First-principles data

With r2SCAN+rVV10, we obtain for α-Ti₂Se(100) with an orthorhombic Cu₂SnTe₃(010) overlayer a work of separation of 2.17 J m-2, a minimum atom–atom distance between film and substrate of 2.50 angstrom and a contact potential of 0.508 eV.
Calculations on iridium(001) on a hafnium oxide (1̄11) (baddeleyite type) substrate with r2SCAN+rVV10 yield an interface distance d_int of 1.57 angstrom.
Calculations on Zn0.375Cd0.625Se/Hg0.3125Cd0.5625Mg0.125S on Zn0.625Cd0.375Se(001) with HSE06 + spin-orbit coupling yield a conduction band step from Zn₀.₃₇₅Cd₀.₆₂₅Se to Hg₀.₃₁₂₅Cd₀.₅₆₂₅Mg₀.₁₂₅S of -0.360 eV, a valence band step from Hg₀.₃₁₂₅Cd₀.₅₆₂₅Mg₀.₁₂₅S to Zn₀.₃₇₅Cd₀.₆₂₅Se of 0.442 eV, a calculated E_g(Zn₀.₃₇₅Cd₀.₆₂₅Se) of 1.60 eV and a calculated E_g(Hg₀.₃₁₂₅Cd₀.₅₆₂₅Mg₀.₁₂₅S) of 1.68 eV.
With r2SCAN+rVV10 with HSE06 band edges, we obtain for MgCl2 on MoSeTe (remark: this method failed a lab check: barrier for holes) a valence band step from MgCl₂ to MoSeTe of 4.28 eV.
With HSE06 + spin-orbit coupling, we obtain for the junction between AlAsSb (Sb fraction 0.125) and indium arsenide on InP(001) a conduction band step from AlAs₀.₈₇₅Sb₀.₁₂₅ to InAs of -0.839 eV, a valence band step from InAs to AlAs₀.₈₇₅Sb₀.₁₂₅ of -0.379 eV, a calculated E_g(AlAs₀.₈₇₅Sb₀.₁₂₅) of 1.54 eV and a calculated E_g(InAs) of 0.319 eV.
Calculations on the tetragonal thulium oxyiodide (001)/tetragonal tin dioxide (100) heterointerface with r2SCAN+rVV10 with HSE06 band edges (remark: 4f levels left out) yield a valence band step from SnO₂ to TmOI of 2.47 eV and a conduction band step from SnO₂ to TmOI of 3.63 eV.
With r2SCAN+rVV10, we obtain for a bilayer with Mo₀.₂₅W₀.₇₅S₂ on top of HfSeS an interlayer binding energy of 15.8 meV/Å^2, a vertical distance between the layers of 3.35 angstrom and an interface dipole (ID) of -0.0253 eV.
Calculations on tetragonal titanium trialuminide (001) on orthorhombic HfGeTe₄(010) with r2SCAN+rVV10 with HSE06 band edges (remark: this method failed a lab check: a barrier's change between two metals on one substrate) yield a Schottky barrier to the conduction band of 0.258 eV and a Schottky barrier to the valence band of 0.394 eV.
With r2SCAN+rVV10, we obtain for Fm-3m Co2MnSi(110) on I-42d ZnSnP2(110) a minimum atom–atom distance between film and substrate of 2.17 angstrom and a dipole-induced potential shift at the interface of 0.359 eV.
Calculations on monoclinic lithium orthotantalate (010) with a PbFCl-type lanthanum fluorosulfide (001) overlayer with r2SCAN+rVV10 yield a work of separation of 0.537 J m-2, a minimum atom–atom distance between film and substrate of 2.25 angstrom and a dipole-induced potential shift at the interface of 0.544 eV.
Calculations on P63/mmc BN(0001) on P63mc AlN(10-10) with r2SCAN+rVV10 with HSE06 band edges yield a valence band step from AlN to BN of 0.447 eV and a conduction band step from AlN to BN of 0.319 eV.
Calculations on Fd-3m ZnGa2O4(100) on Cmcm SnSe(010) with r2SCAN+rVV10 with HSE06 band edges yield a valence band step from SnSe to ZnGa₂O₄ of -3.57 eV and a conduction band step from SnSe to ZnGa₂O₄ of 0.355 eV.
With r2SCAN+rVV10, we obtain for orthorhombic RuGa₂(001) with an antifluorite diiridium phosphide (111) overlayer a minimum atom–atom distance between film and substrate of 2.46 angstrom and a dipole-induced potential shift at the interface of 0.686 eV.
With r2SCAN, we obtain for tetragonal RaCu₂O₂ (#141) a magnetization M of 0.00 Bohr magnetons per atom.
Calculations on a bilayer with cadmium iodide on top of WSi₂N₄ with r2SCAN+rVV10 with HSE06 band edges (remark: this method failed a lab check: barrier for holes) yield a valence band step from CdI₂ to WSi₂N₄ of 0.970 eV.
With r2SCAN+rVV10 with HSE06 band edges, we obtain for a bilayer with hafnium nitride bromide on top of PtSeS (remark: this method failed a lab check: barrier for holes) a valence band step from HfNBr to PtSeS of 0.288 eV.